[HISS] low quartz (silicon dioxide), native silicon interstitial (Siᵢ), net spin 0 μB at charge +4 and 1 μB at charge +3, in a metastable form at charge +4 (remark: one charge is never the lowest (negative U); an unsure charge correction; one vibration describes it poorly; such values missed their lab check): Huang Rhys factor (charge +4, from the geometry of charge +3) = 99, effective phonon energy (charge +4, along the +4/+3 configuration coordinate) = 32 meV, Huang Rhys factor (charge +3, from the geometry of charge +4) = 150, effective phonon energy (charge +3, along the +4/+3 configuration coordinate) = 19 meV, emission width at 0 K (electron capture at charge +4) = 0.51 eV